Simulation summary

## Sc-doped antipolar orthorhombic Pbca HfO2 with 6.25% Sc on the cation sites and 1.56% charge-compensating O vacancies on the O sites, clamped to the polar phase's (001) plane at -1% biaxial strain, in its own lowest orientation, one quasi-random Hf30Sc2O63 cell
DFT (PBEsol) results
remark: not checked against measurements
total energy difference with respect to the Pca2_1 ferroelectric film: -18.0 meV per formula unit

## tetragonal P42/nmc HfO2 with Al substituting 12.5% of the cation sites and charge-compensating vacancies on 3.12% of the O sites, clamped to the polar phase's (111) plane at 0% biaxial strain, in its own lowest orientation, one quasi-random Hf28Al4O62 cell
r2SCAN+rVV10 results
remark: this method missed its lab check; a more distorted form of the stress-free polar phase is lower; the tetragonal cell is distorted, and is tetragonal only on average
total energy difference with respect to the Pca2_1 ferroelectric film: -50.5 meV per formula unit

## charge-compensated Be-doped HfO2, space group Pbcn (No. 60), 3.12% cation-site doping, 1.56% of O sites vacant, clamped to the polar phase's (111) plane at +2% biaxial strain, in its own lowest orientation, one quasi-random Hf31BeO63 cell
DFT (r2SCAN) results
remark: not checked against measurements
total energy difference with respect to the Pca2_1 ferroelectric film: 16.8 meV per formula unit

## tetragonal (P42/nmc) ZrO2 with La on 6.25% of the cation sites and compensating vacancies on 1.56% of the O sites, clamped to the polar phase's (001) plane at -2% biaxial strain, in its own lowest orientation, one quasi-random Zr30La2O63 cell
DFT (PBEsol) results
remark: the same calculation in r2SCAN+rVV10 missed its lab check
total energy difference with respect to the Pca2_1 ferroelectric film: -7.3 meV per formula unit